PBEsol+DMFT predicts that ordered Zr0.5Ti0.5NiSi [P-4m2, no. 115] has a maximum dynamically screened moment of a d shell in the paramagnetic state of 0.033 μB and a maximum short-time (τ = 0) d-shell moment of 1.600 μB.

PBEsol+DMFT predicts that ordered MnSe0.5Te0.5 [Pmmn, no. 59] (+1% (001) biaxial strain) (remark: not the ground state) has a maximum dynamically screened moment of a d shell in the paramagnetic state of 4.431 μB and a maximum short-time (τ = 0) d-shell moment of 4.476 μB.

PBEsol+DMFT gives hexacyanocobaltic acid [P-31m, no. 162] a maximum dynamically screened moment of a d shell in the paramagnetic state of 0.032 μB and a maximum short-time (τ = 0) d-shell moment of 1.260 μB.

PBEsol+DMFT predicts that MnRu2PtNi4 [P4/mmm] (on the lattice of MnCo2PtNi4) has a maximum dynamically screened moment of a d shell in the paramagnetic state of 1.851 μB, a maximum short-time (τ = 0) d-shell moment of 2.681 μB and a quasiparticle mass renormalization of 2.024.

PBEsol+DMFT gives 2H-cuprous chromite (+0.75% (0001) biaxial strain) a maximum dynamically screened moment of a d shell in the paramagnetic state of 2.923 μB and a maximum short-time (τ = 0) d-shell moment of 3.065 μB.

PBEsol+DMFT predicts that CaFeSb2 [P4/nmm, no. 129] (external pressure of 2 GPa) has a maximum dynamically screened moment of a d shell in the paramagnetic state of 0.871 μB, a maximum short-time (τ = 0) d-shell moment of 1.946 μB and a quasiparticle mass renormalization of 1.753.

PBEsol+DMFT predicts that TaTiCo3Cu [R3m, no. 160] has a maximum dynamically screened moment of a d shell in the paramagnetic state of 0.259 μB, a maximum short-time (τ = 0) d-shell moment of 1.627 μB and a quasiparticle mass renormalization of 1.380.

PBEsol+DMFT gives TaCo6Cu [P4/mmm, no. 123] (uniaxial strain ∥ [001]: +2%) a maximum dynamically screened moment of a d shell in the paramagnetic state of 0.900 μB, a maximum short-time (τ = 0) d-shell moment of 1.627 μB and a quasiparticle mass renormalization of 2.070.

PBEsol+DMFT gives MnFePt2Ni4 [Pmm2, no. 25] a maximum dynamically screened moment of a d shell in the paramagnetic state of 3.601 μB and a maximum short-time (τ = 0) d-shell moment of 3.757 μB.

PBEsol+DMFT predicts that Mn3FePd4 [P2/m, no. 10] (-1% (001) biaxial strain) has a maximum dynamically screened moment of a d shell in the paramagnetic state of 3.913 μB and a maximum short-time (τ = 0) d-shell moment of 4.007 μB.

PBEsol+DMFT gives SnPdTe3Se [P3m1, no. 156] a maximum dynamically screened moment of a d shell in the paramagnetic state of 0.019 μB, a maximum short-time (τ = 0) d-shell moment of 0.869 μB and a quasiparticle mass renormalization of 1.010.

PBEsol+DMFT predicts that LaLuRu2O6 [R3, no. 146] has a maximum dynamically screened moment of a d shell in the paramagnetic state of 0.796 μB, a maximum short-time (τ = 0) d-shell moment of 1.447 μB and a quasiparticle mass renormalization of 2.472.